Simulation summary

ordered Ge0.4Si0.6 [Imm2]; GFN1-xTB (tight binding); volume per atom 22.9 Å3/atom
ordered NiGe0.25Si0.75 [R3], -0.75% biaxial strain in the (10-10) plane; DFT-PBE; volume per atom 11.9 Å3/atom